Calculated properties

## bare Cu(100), ordered monolayer of the thiol C12H10S (R-SH → RS* + ½ H2, R = biphenyl-4-yl), 5.26 molecules per nm², 2 per cell
BEEF-vdW on rev-vdW-DF2 geometries results
remark: this kind of calculation missed its lab check; without the metal adatoms that real thiolates bind; such changes were mostly too negative
ΔΦ: -1.46 eV

## bare Co(0001), ordered monolayer of the carboxylic acid C13H26O2 (R-COOH → RCOO* + ½ H2, R = dodecyl), 5.44 molecules per nm², 2 per cell
r2SCAN+rVV10 on rev-vdW-DF2 geometries results
remark: this kind of calculation missed its lab check; such changes were mostly too negative
ΔΦ: -1.63 eV